At the SevenNet-0 (machine-learned potential) level, GaBP2 (P-4m2) (remark: doubtful: the cell and its end members may not have kept one structure) shows an excess enthalpy over a mechanical mixture of F-43m BP and F-43m GaP of 179.4 meV atom⁻¹.